{"formula": "diffusion of subsurface N toward the Al-terminated RuAl(100) surface", "case": "weakest-bound of 7 N adatoms per supercell (9.8 atoms/nm²), from its preferred site 2.15 to 4.3 Å below the surface to its preferred subsurface site in the top 2.15 Å, others still adsorbed", "xc": "rev-vdW-DF2", "remark": "not checked against measurements; the saddle leads to a state with another adatom moved; not the effective barrier, as the route passes a lower minimum that would trap the atom", "energy of the saddle point relative to the starting site, without zero-point energy [eV]": 1.71}
{"formula": "outward Si diffusion at Rh(111)", "case": "Si coverage 1.8 nm⁻², outward, lowest-energy site at 2.15–4.3 Å depth → lowest-energy surface site", "xc": "r2SCAN+rVV10 on rescaled rev-vdW-DF2 geometries", "remark": "not checked against measurements; the slab may have a lower magnetic state; metastable, as a structure with a displaced host atom lies lower; the saddle leads to a state with a displaced host atom; not the effective barrier, as the route passes a lower minimum that would trap the atom", "energy of the saddle point relative to the starting site, without zero-point energy [eV]": 0.29}
{"formula": "outward diffusion of P at the Mo(110) surface", "case": "1.8 P atoms/nm², from its most stable site up to 2.15 Å deep to that on the surface", "xc": "RPBE on rescaled rev-vdW-DF2 geometries", "remark": "not checked against measurements; metastable, as a structure with a displaced host atom lies over 1 eV lower; the saddle leads to a state with a displaced host atom; not the effective barrier, as the route passes a lower minimum that would trap the atom", "energy of the saddle point relative to the starting site, without zero-point energy [eV]": 0.00}
{"formula": "inward diffusion of O at the Si-terminated hexagonal MoSi2(10-11) surface", "case": "1.4 O atoms/nm², from its most stable site up to 2.15 Å deep to that 2.15 to 4.3 Å deep", "xc": "RPBE on rescaled rev-vdW-DF2 geometries", "remark": "not checked against measurements; a host atom moved far off its site; not the effective barrier, as the route passes a lower minimum that would trap the atom", "energy of the saddle point relative to the starting site, without zero-point energy [eV]": 1.30}
{"formula": "near-surface F diffusion into the Si-terminated NiSi₂(111) slab", "case": "most weakly bound atom of a 9.8 atoms/nm² F adlayer (5 per cell), the rest remaining adsorbed, from its most stable subsurface site within 2.58 Å of the surface to its most stable site at a depth of 2.58–5.16 Å", "xc": "BEEF-vdW on rescaled rev-vdW-DF2 geometries", "remark": "not checked against measurements; a whole plane shifted sideways, so it may depend on the slab's size; not the effective barrier, as the route passes a lower minimum that would trap the atom", "energy of the saddle point relative to the starting site, without zero-point energy [eV]": 1.81}